DFT results

At the RPBE ΔSCF on r2SCAN+rVV10 geometries level, a C atom (bonded to O and 2 C, and to Mo of the surface; C-O 1.41 Å, C-C 1.47 to 1.51 Å, C-surface Mo 2.22 Å) of intact adsorbed hexafluoroacetylacetone (enol) on bare (110)-oriented molybdenum surface (adsorbed at a surface density of 0.89 × 10¹⁴ per cm²) (remark: its lab check passed, but had no case like this) shows a C 1s core-level binding energy (CLBE, Fermi-level reference, aligned to one measured peak) of 285.43 eV.